When CH3NH3C4H5O6 (space group P1) is calculated with r²SCAN+rVV10, the mean Bader basin volume (C) is 6.2 Å³, the mean Bader basin volume (H) is 4.1 Å³, the mean Bader basin volume (O) is 16.3 Å³ and the mean Bader basin volume (N) is 13.3 Å³. When RbLiCmO3 (space group Cmcm) is calculated with DFT (r2SCAN), the mean Bader basin volume (Rb) is 25.7 Å³, the mean Bader basin volume (Li) is 2.9 Å³, the mean Bader basin volume (Cm) is 16.6 Å³ and the mean Bader basin volume (O) is 17.1 Å³. We ran DFT (r2SCAN) on La8NiSn2 (space group C2/m) and found that its mean Bader basin volume (La) is 29.5 Å³, its mean Bader basin volume (Ni) is 26.4 Å³ and its mean Bader basin volume (Sn) is 40.5 Å³. When TlYFeCl6 (space group C2) is calculated with r²SCAN+U+rVV10, the mean Bader basin volume (Tl) is 32.6 Å³, the mean Bader basin volume (Y) is 13.9 Å³, the mean Bader basin volume (Fe) is 11.0 Å³ and the mean Bader basin volume (Cl) is 32.9 Å³. When Li3Pb2Br7 (space group Cmc21) is calculated with r²SCAN+rVV10, the mean Bader basin volume (Li) is 4.2 Å³, the mean Bader basin volume (Pb) is 25.6 Å³ and the mean Bader basin volume (Br) is 39.3 Å³. When BaMg6Sn6 (space group Immm) is calculated with DFT (r2SCAN), the mean Bader basin volume (Ba) is 26.9 Å³, the mean Bader basin volume (Mg) is 7.9 Å³ and the mean Bader basin volume (Sn) is 43.4 Å³. We ran DFT (r2SCAN) on LaIn (space group Cmcm) and found that its mean Bader basin volume (La) is 28.2 Å³ and its mean Bader basin volume (In) is 38.5 Å³. We ran DFT (r2SCAN) on LaYPd4Sn2 (space group P-6m2) and found that its mean Bader basin volume (La) is 21.5 Å³, its mean Bader basin volume (Y) is 15.1 Å³, its mean Bader basin volume (Pd) is 21.5 Å³ and its mean Bader basin volume (Sn) is 23.0 Å³. We ran DFT (r2SCAN) on BaPdPtSn2 (space group P4/nmm) and found that its mean Bader basin volume (Ba) is 25.7 Å³, its mean Bader basin volume (Pd) is 23.1 Å³, its mean Bader basin volume (Pt) is 28.1 Å³ and its mean Bader basin volume (Sn) is 22.4 Å³. We ran DFT (r2SCAN) on Zr2CoIrAs2 (space group Pm) and found that its mean Bader basin volume (Zr) is 13.9 Å³, its mean Bader basin volume (Co) is 14.5 Å³, its mean Bader basin volume (Ir) is 22.0 Å³ and its mean Bader basin volume (As) is 21.1 Å³. We ran DFT (r2SCAN) on Ba3Th2UN6 (space group C2/m) and found that its mean Bader basin volume (Ba) is 25.3 Å³, its mean Bader basin volume (Th) is 19.7 Å³, its mean Bader basin volume (U) is 16.8 Å³ and its mean Bader basin volume (N) is 16.0 Å³. When CaIn2SnO6 (space group R3) is calculated with DFT (r2SCAN), the mean Bader basin volume (Ca) is 11.6 Å³, the mean Bader basin volume (In) is 12.2 Å³, the mean Bader basin volume (Sn) is 10.4 Å³ and the mean Bader basin volume (O) is 14.0 Å³. When BaCa2Bi2O7 (space group I4/mmm) is calculated with DFT (r2SCAN), the mean Bader basin volume (Ba) is 26.0 Å³, the mean Bader basin volume (Ca) is 11.5 Å³, the mean Bader basin volume (Bi) is 15.0 Å³ and the mean Bader basin volume (O) is 16.1 Å³. We ran DFT (r2SCAN) on CdGaON (space group Pca21) and found that its mean Bader basin volume (Cd) is 16.6 Å³, its mean Bader basin volume (Ga) is 9.3 Å³, its mean Bader basin volume (O) is 13.7 Å³ and its mean Bader basin volume (N) is 14.1 Å³. When KMo2Br11 (space group P-1) is calculated with r²SCAN+U+rVV10, the mean Bader basin volume (K) is 22.0 Å³, the mean Bader basin volume (Mo) is 13.3 Å³ and the mean Bader basin volume (Br) is 33.1 Å³. When MoRu3 (space group Imm2) is calculated with DFT (r2SCAN), the mean Bader basin volume (Mo) is 12.9 Å³ and the mean Bader basin volume (Ru) is 14.3 Å³.